Crystal	Space group	Case	Theory	Lattice constant a [Å]	Lattice constant b [Å]	Lattice constant c [Å]	Mean distance from the doped site to its 4 nearest neighbours [Å]	Change in volume per atom [%]
thortveitite-type In2Ge2O7	C2/m	B substituting for Ge, 1 in 6	HSE	6.682	8.685	4.879	1.482	-3.171